Q: What does RPBE on r2SCAN+rVV10 geometries give for a shorted capacitor of polar (Pca21) ZrO2 (111) between Ru(0001) electrodes (6 cation planes thick, hcp Ru strained to fit the film, abrupt single-domain model, polarization counted from cubic fluorite, with 1 O removed for each outermost cation at its top interface, polarized toward the top interface) (remark: not checked against measurements)?
A: The out-of-plane electric field in the film (negative if it opposes the polarization) is -1.9 MV/cm.

Q: What does RPBE ΔSCF on r2SCAN+rVV10 geometries give for an O atom (in Cl2OW; bonded to W, and to Rh of the surface) of reacted WOCl4 (split into Cl2OW (on Rh) and 2 × Cl (on Rh)) on uncovered (111) face of rhodium (adsorbate coverage of 1.01 per nm²) (remark: its lab check passed, but had no case like this; other products may be lower)?
A: The core-level O 1s binding energy (from the Fermi level, calibrated to one measured line) is 530.33 eV.

Q: What does r²SCAN give for P incorporated on the Al sublattice (P_Al) in w-AlN (total magnetization (μB): 1 for q = -1, 0 for q = -2) (remark: one charge is never the lowest (negative U))?
A: The mass-weighted displacement ΔQ between the charge states (-1/-2) is 1.51 amu^½ Å and the largest displacement of an atom between the charge states (-1/-2) is 0.21 Å.

Q: What does r2SCAN+rVV10//rev-vdW-DF2 give for the reaction SiH3CH3* → SiH2CH3* + H* on Si-terminated Mo3Si(110) precovered with 7.4 CH3 per nm² (1.35 nm² cell) (remark: the same calculation in rev-vdW-DF2 missed its lab check on clean surfaces' barriers; the layer has a lower arrangement that the search missed; the layer rearranges into a higher form than its reference, and a lower one may exist; any barrier to entering the layer is left out)?
A: The energy of the transition state relative to the gas-phase reactant is -0.17 eV.

Task: estimate the HSE06 result for a defect pair of Sn incorporated on the Hf sublattice and Ta incorporated on the Hf sublattice (Sn_Hf–Ta_Hf) in monoclinic HfO2 (0 charge state, S = 1/2, symmetry close to C1) (remark: this charge is never the stable one).
Answer: net spin on all the Hf atoms 0.06 electrons, net spin on all the O atoms 0.47 electrons, net spin on all the Sn atoms 0.38 electrons and net spin on all the Ta atoms 0.09 electrons

Task: estimate the RPBE on r2SCAN+rVV10 geometries result for a shorted capacitor of wurtzite Al0.67Sc0.33N (0001) between Ti-ended TiN(111) electrodes (8 cation planes thick, ordered alloy with zigzag chains of the rarer cation, rock-salt TiN strained to fit the film, abrupt single-domain model, polarized from bottom to top, with one added H atom in the layer of cation plane 6 from the bottom, one per 55 Å², neutral cell) (remark: not checked against measurements; the electrode is strained by up to 5.6%).
Answer: formation energy of the added H (relative to H2 at 0 K, uncorrected) 1.25 eV

Task: estimate the RPBE//rev-vdW-DF2 result for the reaction AlH3(N(CH3)3)* → AlH3* + N(CH3)3* on Al/Ir-terminated IrAl(110) precovered with 2.9 CH2CHCH2 per nm² (surface cell area 1.02 nm²) (remark: the barrier may be far too high, as the path may not begin at the reactant's lowest pose; only an estimate, as no saddle converged).
Answer: energy of the transition state relative to the gas-phase reactant -1.41 eV and energy of the transition state less that on the clean surface, both relative to the gas 0.63 eV

Task: estimate the r²SCAN result for the 18 O atoms (those within 4 Å of the defect) at an O vacancy with one H 3.8 Å away (charge -1; as H on metal; the missing O was bonded to 2 Ga and 1 Zn; the metals nearest to the vacant site are Zn at 1.7 Å, Ga at 1.8 Å, Zn at 2.1 Å, Zn at 2.4 Å and Zn at 2.8 Å) in amorphous Ga-Zn oxide (Ga:Zn = 1:2) (remark: not checked against measurements; a learned potential made the glass; metals trap two of the electrons, and in HSE06 such forms are almost never as stable as charge +1; without the cell's charged background, about 0.2 eV higher per unit of positive charge).
Answer: mean initial-state O 1s binding-energy shift (relative to the same atoms without the defect) -0.06 eV

Q: What does r2SCAN ΔSCF give for a defect pair of Al incorporated on the Ti sublattice and F incorporated on the O sublattice (Al_Ti–F_O) in rutile (O2Ti) (charge 0, atom: Ti with 5 O at 1.83 to 1.95 Å and 1 F at 2.18 Å, 2.2 Å from the defect) (remark: such values missed their lab check, which had only other elements)?
A: The core-level Ti 2p binding-energy shift (relative to the perfect crystal) is -0.07 eV, the initial-state part of the Ti 2p shift (relative to the perfect crystal) is -0.15 eV and the final-state (screening) part of the Ti 2p shift (relative to the perfect crystal) is 0.08 eV.

Task: estimate the r2SCAN+rVV10//rev-vdW-DF2 result for solid OsOF5 (molecular crystal, space group Pna21, 4 formula units per primitive cell) (remark: the same calculation in rev-vdW-DF2 missed its lab check on differences between like compounds).
Answer: static sublimation energy (no vibrations) 64.5 kJ/mol and sublimation enthalpy at 298 K 59.4 kJ/mol

Q: What does HSE06 on r2SCAN geometries give for an O atom (bonded to 3 In and 1 Ga; 3.58 Å from the defect) at interstitial H (charge +1; as a hydroxyl; nearest metals Ga at 2.2 Å, Ga at 2.5 Å, In at 2.7 Å, In at 2.8 Å and Ga at 2.8 Å) in amorphous In-Ga oxide (In:Ga = 2:1) (remark: such values missed their lab check; a learned potential made the glass)?
A: The quadrupole coupling C_Q of ¹⁷O is -3.76 MHz.

Task: estimate the G0W0@ωB97X-D3(BJ)//ωB97X-D3(BJ) result for gaseous SnCl2(OiPr) (name: dichloro(isopropoxo)tin) (remark: not checked against measurements).
Answer: binding energy of occupied level 7 (counted from the highest, with levels of like energy grouped) 12.2 eV, binding energy of occupied level 8 (counted from the highest, with levels of like energy grouped) 12.5 eV, binding energy of occupied level 9 (counted from the highest, with levels of like energy grouped) 12.9 eV, binding energy of occupied level 10 (counted from the highest, with levels of like energy grouped) 13.1 eV, binding energy of occupied level 11 (counted from the highest, with levels of like energy grouped) 13.3 eV and binding energy of occupied level 12 (counted from the highest, with levels of like energy grouped) 13.4 eV

Task: estimate the r2SCAN molecular dynamics result for the recoil ejection of H from the surface of clean Si(100)-p(2×2) buckled-dimer surface after addition of 6.8 HF per nm² (PKA: H with 1 H–Si bond to the surface, depth from topmost atom: 1.88 Å, E_PKA = 3.729 eV, direction: outward normal, cell: 1.18 nm², temperature: 0 K, one trajectory).
Answer: rise of the H (at 2.13 fs) 0.53 Å, rise of the H (at 4.97 fs) 1.05 Å, rise of the H (at 9.29 fs) 1.55 Å, rise of the H (at 15.43 fs) 2.04 Å, rise of the H (at 23.41 fs) 2.51 Å and rise of the H (at 33.91 fs) 3.04 Å

Q: What does HSE06-D3(BJ)//r2SCAN+rVV10 give for the reaction Ga-O-H* + LaCp3 → Ga-O-La(C5H5)2* + CpH (next cycle's ligand exchange; following O-H* + GaMe3 → O-GaMe2* + CH4 and then O-GaMe2* + H2O → O-GaMe(OH)* + CH4 and then O-GaMe(OH)* + H2O → O-Ga(OH)2* + CH4; the grafted Ga is bonded to one O and one OH of the surface) on α-cristobalite SiO2(101) with 4.9 single silanols per nm² (1.63 nm² cell) (remark: not checked against measurements; the reference surface relaxed to a lower form; the starting fragment isn't quite the equation's)?
A: The adsorption energy before reaction (negative if bound) is -1.55 eV, the reaction energy (from the separated reactants to the separated products) is -0.86 eV, the reaction energy (from the separated reactants to the adsorbed products, before desorption) is -1.69 eV and the desorption energy of the gaseous product is 0.84 eV.

Q: What does r2SCAN+rVV10 give for one HF molecule in amorphous GeO2 (at one cell's lowest site, centred 2.54 Å from the nearest atom of the undisturbed glass, closest contact H to O 1.59 Å, at rest) (remark: a learned potential made the glass)?
A: The Bader charge of the molecule is -0.04 e, the bond length in the molecule is 0.971 Å, the largest displacement of an atom of the glass is 0.35 Å and the strain energy of the glass is 0.17 eV.

Q: What does r²SCAN give for Y,Nb:HfO2, orthorhombic Pbcn, 6.25% Y + 6.25% Nb on cation sites (polar-phase (001) in-plane lattice, ε∥ = 0%, this phase in its lowest-energy epitaxial orientation, single quasirandom Hf28Y2Nb2O64 supercell) (remark: not checked against measurements)?
A: The energy relative to the polar Pca21 film is 37.3 meV per formula unit.

Task: estimate the PBEsol ΔSCF on r2SCAN geometries result for a defect pair of La incorporated on the Hf sublattice and interstitial H (La_Hf–H_i) in tetragonal HfO4Si (I41/amd) (charge 0, atom: O with 1 H at 1.00 Å, 1 Si at 1.70 Å, 1 Hf at 2.35 Å and 1 La at 2.58 Å, 1.0 Å from the defect) (remark: such values missed their lab check).
Answer: core-level O 1s binding-energy shift (relative to the perfect crystal) 2.15 eV

Q: What does BEEF-vdW on rev-vdW-DF2 geometries give for an ordered monolayer of the phosphonic acid C6H2F5O3P (R-PO(OH)2 → RPO3H* + ½ H2, R = pentafluorophenyl) on clean NiAl(110) surface (grafting density 3.46 molecules/nm², 2 per simulation cell) (remark: not checked against measurements)?
A: The reaction energy per molecule (from the uncoated surface and the gas, negative if favourable) is -2.20 eV and the work function of the uncoated surface is 4.91 eV.

Q: What does LAK on r2SCAN geometries give for an O atom (neighbours Ga at 1.79 Å (which has 4 O), Ga at 1.84 Å (4 O), Zn at 2.00 Å (5 O); 3.18 Å from the defect) at an O vacancy holding one H (charge +1; as H on metal; the missing O was bonded to 2 Ga and 1 Zn; nearest metals Ga at 1.8 Å, Zn at 2.1 Å, Ga at 2.8 Å, Zn at 2.9 Å and Ga at 3.2 Å) in a-Ga-Zn-O (cation ratio Ga:Zn = 1:1) (remark: such values missed their lab check; a learned potential made the glass)?
A: The quadrupole coupling C_Q of ¹⁷O is 5.01 MHz and the field-gradient asymmetry η is 0.63.

Task: estimate the optB88-vdW//rev-vdW-DF2 result for H2 dissociation (H2* → 2 H*) on Ru(0001) with 9.8 preadsorbed NH per nm² (surface cell area 1.02 nm²) (remark: not checked against measurements).
Answer: reaction energy (each species adsorbed separately) -0.10 eV

Q: What does HISS give for a defect pair of N incorporated on the C sublattice and O incorporated on the C sublattice (N_C–O_C) in 4H-CSi (hh configuration (hexagonal C site + hexagonal C site), total magnetic moment 1 μB for q = +2 and 0 μB for q = +1, metastable configuration for q = +1) (remark: the pair isn't bound at some charges; such values missed their lab check)?
A: The relaxation energy (charge +2, from the geometry of charge +1) is 1.21 eV, the Huang Rhys factor (charge +2, from the geometry of charge +1) is 28, the effective phonon energy (charge +2, along the +2/+1 configuration coordinate) is 41 meV, the relaxation energy (charge +1, from the geometry of charge +2) is 0.68 eV, the Huang Rhys factor (charge +1, from the geometry of charge +2) is 17 and the effective phonon energy (charge +1, along the +2/+1 configuration coordinate) is 37 meV.

Q: What does rev-vdW-DF2 give for *HCHO → *HCO + *H on Mo(110) predosed with oxygen to 10.7 atoms nm⁻² (surface cell area 1.12 nm²) (remark: not checked against measurements; the layer rearranges into a lower form than its reference; the layer has a lower arrangement that the search missed)?
A: The reaction energy (each species adsorbed separately) is -0.15 eV.

Task: estimate the r2SCAN with semicore states result for a Ga atom (bonded to 4 O at 1.82 to 1.89 Å) in amorphous In-Ga-Zn oxide (In:Ga:Zn = 2:1:3) (defect-free, quenched sample 5) (remark: such values missed their lab check; a learned potential made the glass; the sign means little, as η is near 1).
Answer: quadrupole coupling C_Q of ⁷¹Ga -16.2 MHz

Q: What does GGA-PBEsol give for the band of the symmetric N-H stretch of weakly hydrogen-bonded NH2 bonded to Hf and Si (one mode per cell) at the reacting site after the step N-Hf(NH2)(NEtMe)2* + NH3 → N-Hf(NH2)2(NEtMe)* + HNEtMe (earlier: Hf(NEtMe)4 binds at N-H and loses NEtMe as HNEtMe, then NH3 replaces the grafted group's NEtMe with NH2, releasing HNEtMe) on β-Si3N4(0001) with 6.0 NH2 and 6.0 NH per nm² (1.5 nm² cell) (remark: not checked against measurements; the product may have lower forms)?
A: The infrared intensity (per cell, field normal to the surface) is 0.2 km/mol.

Q: What does r²SCAN give for an O atom (neighbours Zn at 1.83 Å (which has 4 O), Zn at 1.86 Å (4 O), Zn at 1.91 Å (4 O); 2.74 Å from the defect) at an O vacancy (charge +2; the missing O was bonded to 1 Ga and 2 Zn; nearest metals Ga at 2.4 Å, Zn at 2.7 Å, Zn at 2.7 Å, Zn at 2.7 Å and Zn at 2.8 Å) in amorphous Ga-Zn oxide (Ga:Zn = 1:5) (remark: such values missed their lab check; a learned potential made the glass)?
A: The quadrupole coupling C_Q of ¹⁷O is 3.23 MHz and the field-gradient asymmetry η is 0.62.

Q: What does PBEsol ΔSCF on r2SCAN+rVV10 geometries give for a surface Co atom (bonded to 9 Co, and to 2 C of the adsorbate; 0.1 Å above the adsorbate-free surface's top heavy atom; one of 2 alike) beside intact adsorbed PhSH on uncovered (0001) face of cobalt (adsorbate coverage of 1.19 per nm²) (remark: its lab check passed, but had no case like this; at best metastable, as a reacted form is lower; about the mean of a spin-split line)?
A: The core-level Co 2p3/2 binding-energy shift (relative to the substrate's own line) is -0.12 eV.

Task: estimate the LAK on r2SCAN geometries result for an O atom (bonded to 1 In and 2 Ga at 1.82 to 2.18 Å) in a-In-Ga-O (cation ratio In:Ga = 1:2) (no defects, quench #4) (remark: such values missed their lab check; a learned potential made the glass).
Answer: quadrupole coupling C_Q of ¹⁷O 4.82 MHz

Task: estimate the r2SCAN molecular dynamics result for a recoiling Si atom in Si2N2O (sinoite structure, axes c < b < a, bonded to 3 N and 1 O, 200-atom cell at 0 K, kicked about 3° off the line of one of its bonds, away from that neighbour, 68° from pointing at a bonded neighbour, 81° from the c axis, on a line that passes 1.6 Å from the N atom 0.7 Å ahead, one trajectory after a recoil of 42.8 eV).
Answer: distance of the struck atom from its site (at 3.28 fs) 0.55 Å, distance of the struck atom from its site (at 5.29 fs) 0.88 Å, distance of the struck atom from its site (at 7.35 fs) 1.21 Å, distance of the struck atom from its site (at 10.92 fs) 1.75 Å, distance of the struck atom from its site (at 16.25 fs) 2.50 Å and distance of the struck atom from its site (at 24.68 fs) 3.59 Å

Task: estimate the r2SCAN+rVV10 with HSE06 band edges + a hydrogenic model with r2SCAN's band mass result for interstitial Ag in wurtzite CdSe (P63mc) (in the growth that favours it most, with chemical potentials relative to the elements of 0 eV for Ag) (remark: a lower state may be missing; not checked against measurements).
Answer: formation energy with Fermi level at valence band top (charge 0) 1.33 eV

Q: What does r2SCAN on HSE06 geometries give for a defect pair of F incorporated on the O sublattice and F incorporated on the O sublattice (F_O–F_O) in theta-Al2O3 (charge +1, spin 1/2, on the O site with 3 Al at a mean 1.83 Å and the O site with 3 Al at a mean 1.79 Å, about C1 symmetry, nucleus: O with 4 Al at 1.79 to 2.00 Å, 3.27 Å from the atom with the most spin) (remark: this charge is never the stable one; in a test radical the isotropic part was over 25% off the all-electron value)?
A: The isotropic ¹⁷O hyperfine coupling a is -49.4 MHz and the axial ¹⁷O hyperfine coupling b (A∥ = a + 2b) is -5.51 MHz.

Q: What does HSE06 on r2SCAN geometries give for an O atom (bonded to 1 In and 2 Ga; 3.11 Å from the defect) at interstitial H (charge -1; as a hydroxyl; nearest metals Ga at 2.6 Å, In at 2.7 Å, Ga at 2.8 Å, Ga at 3.1 Å and Ga at 3.2 Å) in amorphous In-Ga oxide (In:Ga = 1:5) (remark: such values missed their lab check; a learned potential made the glass; metals trap two of the electrons, and in HSE06 such forms are almost never as stable as charge +1; includes a lasting rearrangement of the glass)?
A: The quadrupole coupling C_Q of ¹⁷O is 4.39 MHz.

Q: What does r2SCAN-D4//ωB97X-D3(BJ) give for the gas-phase ion-pair formation e⁻ + Bi(NMe2)2 → Bi(NMe2)⁻ + NMe2⁺ (rearranged) + e⁻ (remark: not checked against measurements)?
A: The thermochemical threshold energy at 0 K is 6.25 eV.